DFT results

NiPtF6 in P312
functional: TPSS
calculated band gap: 1.29 eV

ZrCo6Ge4Si2 in P-6m2, (0001)-plane biaxial strain: +3%
functional: SCAN
calculated band gap: 0.00 eV